{"formula": "germanium", "case": "Pt on a lattice site", "xc": "DD-RSH-CAM", "remark": "an unsure finite-size correction; unreliable, as a larger cell changes the relaxation energy greatly; this method missed its lab check on levels", "average phonon energy ⟨ħω⟩ for hole trapping at a defect of charge -1 [meV]": 22}